We ran r2SCAN on SnHgLi2TeSe3 (Cm, No. 8) and found that its average Li-site bond length (4 nearest neighbors) is 2.590 Å. We ran r2SCAN on LiYS2 (P2/m, No. 10) and found that its average Li-site bond length (4 nearest neighbors) is 2.519 Å. We ran PBEsol on Li2CdGeSe2Te2 (C2) and found that its average Li-site bond length (4 nearest neighbors) is 2.596 Å. When CaLi2SiSTe3 (Cm) is calculated with r2SCAN, the average Li-site bond length (4 nearest neighbors) is 2.690 Å. We ran PBEsol on Ga2Li2SSe3 (C2, No. 5) and found that its average Li-site bond length (4 nearest neighbors) is 2.497 Å. We ran PBEsol on Ga2Li2SeTe3 (C2, No. 5) and found that its average Li-site bond length (4 nearest neighbors) is 2.681 Å. We ran r2SCAN on SnZnLi2SeTe3 (Cm, No. 8) and found that its average Li-site bond length (4 nearest neighbors) is 2.684 Å. We ran r2SCAN on Li2HgSiS2Se2 (C2) and found that its average Li-site bond length (4 nearest neighbors) is 2.470 Å.